According to RPBE//rev-vdW-DF2, the reaction Mo((CH3)3CN)2(N(CH3)2)2* → Mo((CH3)3CN)2(N(CH3)2)* + N(CH3)2* on Mo(110) precovered with 4.6 O per nm² (slab cell with a surface area of 1.75 nm²) has an energy of the transition state relative to the gas-phase reactant of 0.91 eV and an energy of the transition state less that on the clean surface, both relative to the gas of 0.70 eV.
According to RPBE//rev-vdW-DF2, the reaction Ru(cymene)(chd)* → Ru(cyclo[C(CH(CH3)2)CHCHC(CH2)CHCH])(chd)* + H* on Ru(0001) precovered with 5.0 H per nm² (1.59 nm² cell, chd: 1,3-cyclohexadiene, cymene: p-cymene) (remark: the search may have missed a lower arrangement of the layer; any barrier to entering the layer is left out) has an energy of the transition state relative to the gas-phase reactant of 1.58 eV.